First-principles data

Compound; Space group; Case; Method; Bulk elastic modulus [GPa]
LiIrGa2; Fm-3m; at 12 GPa; PBEsol; 197
ScAlP₂; P4̄m2, no. 115; -; PBEsol; 75